First-principles data

* LiBa2In3 (Cm, #8): r2SCAN+rVV10 enthalpy of formation -0.53 eV per atom
* La(HCO2)3 (R3m, #160): r2SCAN+rVV10 enthalpy of formation -1.59 eV per atom
* Li2HfO3 (C2/m, #12): r2SCAN+rVV10 enthalpy of formation -3.06 eV per atom [expt.: Li2HfO3 (monoclinic, C2/c): formation enthalpy = -1774 kJ/mol (298 K)]
* BiGa7Rh8F48 (R-3): r2SCAN0 enthalpy of formation -2.48 eV per atom
* NaTaO2 (P63/mmc, #194): r2SCAN enthalpy of formation -2.44 eV per atom
* Ca3AsN (Pnma, #62): r2SCAN enthalpy of formation -1.30 eV per atom
* TbAg8Al4 (I4/mmm): r2SCAN enthalpy of formation -0.21 eV per atom
* CdI2-type MgI2: r2SCAN+rVV10 enthalpy of formation -1.22 eV per atom [expt.: formation enthalpy = -364 kJ/mol (trigonal)]
* Zr4In3C6 (P63/mmc, #194): r2SCAN enthalpy of formation -0.14 eV per atom
* Zn8WTe7O32 (C2, #5): r2SCANh enthalpy of formation -1.36 eV per atom
* Li2TiN2 (P-3m1, #164): r2SCAN enthalpy of formation -1.23 eV per atom
* Sb5Se5S2 (C2/m, #12): r2SCAN+rVV10 enthalpy of formation -0.20 eV per atom
* CdAs4 (P21/c, #14): r2SCAN+rVV10 enthalpy of formation -0.07 eV per atom
* Mo3Ir5 (Amm2, #38): r2SCAN enthalpy of formation -0.35 eV per atom
* Mg4ZnSe5 (P21, #4): HSE06 enthalpy of formation -1.30 eV per atom
* NiTe (R-3m, #166): r2SCAN+rVV10 enthalpy of formation -0.18 eV per atom [expt.: NiTe (NiAs type, P63/mmc): formation enthalpy = -37.6 kJ/mol, or -0.195 eV/atom (298 K)]
* Li3Rh2In3 (R3m, #160): r2SCAN enthalpy of formation -0.47 eV per atom
* Cu6VWSe8 (F-43m, #216): r2SCAN+rVV10 enthalpy of formation -0.41 eV per atom
* Y2Cu3 (Cmcm, #63): r2SCAN enthalpy of formation -0.23 eV per atom
* NaFeAs2O7 (P21/c, #14): HSE06 enthalpy of formation -1.52 eV per atom
* Ga8As7N (F-43m, #216): r2SCAN enthalpy of formation -0.34 eV per atom
* Nd4RuAl (F-43m, #216): r2SCAN+rVV10 enthalpy of formation -0.29 eV per atom
* defect chalcopyrite ZnGa2Se4: r2SCAN+rVV10 enthalpy of formation -0.76 eV per atom
* Rb3YO3 (C2/m): r2SCAN enthalpy of formation -2.08 eV per atom